First-principles data

DFT (r2SCAN) gives a Mo-for-Cr substitution (Mo$_{Cr}$) in monoclinic Cr$_{2}$La$_{2}$C$_{3}$ (C2/m, no. 12) (1 in 8) a DOS within ~0.4 eV of E$_{F}$ of 0.625 states/eV per atom.
DFT (r2SCAN) gives Hg substituting for Ga in GaAl3PAs3 (Pmm2) (1 in 4) (remark: doubtful) an energy of substitution of 1.96 eV.
DFT (r2SCAN) predicts that a neutral vanadium monovacancy (v$_{V}$) (next to 2 Ni and 6 V) in cubic NiV$_{7}$ (Im-3m, no. 229) (32-atom cell, Ni-rich) has an E$_{f}$ of 2.82 eV.
DFT-PBEsol predicts that the (11-20) surface plane of hexagonal InTi$_{4}$GeC$_{2}$ (P-6m2, no. 187) (6.2 Å film) has a work function φ of 3.43 eV.
MS2 gives rhombohedral PbSnSr$_{8}$O$_{12}$ (R-3, no. 148) (remark: doubtful) a direction-averaged hole mass m$_{h}$ (harmonic mean) of 2.564 mₑ.
DFT-PBEsol gives trigonal Ta$_{10}$Ge$_{7}$ (P-31m, no. 162) a formation energy per atom of -0.37 eV/atom.
hybrid DFT (HSE06) gives the (110) surface plane of monoclinic Bi$_{2}$Ba$_{2}$S$_{5}$ (C2/m, no. 12) (9.7 Å film) an avg. NN distance r$_{NN}$ of 2.724 Å, a film thickness (nucleus to nucleus) of 8.620 Å and a minimum nearest-neighbour distance of 2.527 Å.
DFT (r2SCAN) predicts that a neutral Y antisite on the Sc site (Y$_{Sc}$) in tetragonal ScY$_{3}$Mg$_{2}$ (P4/mmm, no. 123) (54-atom cell, from the pure elements) has an E$_{f}$ of 0.07 eV.
DFT-PBEsol predicts that a neutral Hf monovacancy (V$_{Hf}$) (site 1 of 2) in rhombohedral TiNb$_{2}$Hf$_{2}$C$_{5}$ (R3m, no. 160) (40-atom cell) has a DOS within ~0.4 eV of E$_{F}$ of 0.259 states/eV per atom.
r²SCAN+SOC gives monoclinic Zn$_{7}$S$_{4}$Se$_{3}$ (Cm, no. 8) a calculated largest energy gap near the Fermi level of 2.063 eV and a calculated E$_{gap}$ (HOMO-LUMO) of 2.063 eV.
HSE03 predicts that the (0001) surface plane of hexagonal Ni$_{3}$Nb (P6$_{3}$/mmc, no. 194) (6.4 Å film) has a calculated VBM–CBM gap of 0.00 eV.
r²SCAN+D3(BJ) predicts that a Sn-for-Ga substitution (Sn$_{Ga}$) in tetragonal Ga$_{2}$Se$_{5}$ (I4/m, no. 87) (1 in 8) has a total spin magnetic moment of the cell of 0.999 Bohr magnetons and a largest local magnetic moment (spin contribution) of 0.148 Bohr magnetons.
DD-RSH-CAM gives a Te-for-W substitution (Te$_{W}$) in rhombohedral W$_{2}$Ba$_{3}$O$_{9}$ (R-3c, no. 167) (1 in 4) a calculated largest energy gap near the Fermi level of 6.556 eV and a calculated E$_{gap}$ (HOMO-LUMO) of 6.556 eV.
DFT (r2SCAN) predicts that rhombohedral Hf$_{2}$CSb (R-3m, no. 166) has a volume per atom of 17.6 Å³/atom.
DFT (LDA) gives CsKIn3 (I4/mmm) (remark: doubtful: it includes the strain energy of another functional's geometry) a formation energy per atom of -0.19 eV/atom.
hybrid DFT (HSE06) gives Ba substituting for Sr in alpha-SrCN2 (Pnma) (1 in 8) a calculated largest energy gap near the Fermi level of 4.687 eV and a calculated E$_{gap}$ (HOMO-LUMO) of 4.687 eV.
rVV10 predicts that an isolated sheet of hexagonal TiTe$_{2}$ (P6$_{3}$mc, no. 186) (4 layers) has a cleavage energy E$_{cl}$ of 0.47 J/m^2.
hybrid DFT (HSE06) predicts that the (001) surface plane of cubic Al$_{12}$Re (Im-3, no. 204) (7.5 Å film) has a calculated VBM–CBM gap of 0.00 eV.
rVV10 gives VCl2I (Amm2) a DOS within ~0.4 eV of E$_{F}$ of 0.597 states/eV per atom, a spin polarisation of the electronic states near the Fermi level of 90.05 % and a largest local magnetic moment (spin contribution) of 1.825 Bohr magnetons.
MS-B86bl predicts that trigonal AlCoHf (P31m, no. 157) has a DOS within ~0.4 eV of E$_{F}$ of 0.672 states/eV per atom.
HISS gives the (010) surface of La2AgF8 (C2/m) (11.3 Å film) a calculated VBM–CBM gap of 0.00 eV.
r²SCAN+rVV10 predicts that orthorhombic ZrHfO$_{4}$ (Pmn2$_{1}$, no. 31) (remark: doubtful: it includes the strain energy of another functional's geometry) has an energy relative to the composition-weighted average of HfO$_{2}$ and ZrO$_{2}$ in their Pnma forms of 1.344 meV/atom.
rev-vdW-DF2 gives a Sc-for-Y substitution (Sc$_{Y}$) in trigonal InNiY (P31m, no. 157) (1 in 9) a DOS within ~0.4 eV of E$_{F}$ of 0.711 states/eV per atom.
MACE-MPA-0 (machine-learned potential) predicts that the (010) surface plane of orthorhombic Ir$_{3}$B$_{2}$ (Fdd2, no. 43) (6.0 Å film) has a specific surface energy of 2.59 J/m^2.